We ran HSE06+D3 on Cd<sub>2</sub>ZnO<sub>3</sub> in No. 164 and found that its theoretical direct gap E<sub>g</sub>^dir is 1.72 eV, its theoretical electronic band gap E<sub>g</sub> with SOC included is 1.35 eV, its crystal density is 8.10 g cm⁻³ and its energy relative to the most stable decomposition products is 63 meV atom⁻¹.